Calculated properties

- a Si dangling bond (backed by three Si) near the interface of HfSiO4 on Si(001), 0.5 Å into the Si from interface 2, the lower (001) face of Si against HfSiO4, total charge 0, reaction: Si• + HCl → Si-Cl + H: r2SCAN+rVV10 + transition-state theory with a kT/h prefactor (remark: one path at one site in one model; a route with other bond changes is lower; the released atom ends up bonded, not free; not checked against measurements) log10 of the forward rate constant (s⁻¹) from the ZPE-corrected barrier at 125 °C 7.8, log10 of the forward rate constant (s⁻¹) from the ZPE-corrected barrier at 400 °C 10.1, log10 of the reverse-reaction rate per second with zero-point vibrational energy correction, 125 °C -8.4, log10 of the reverse-reaction rate per second with zero-point vibrational energy correction, 400 °C 0.5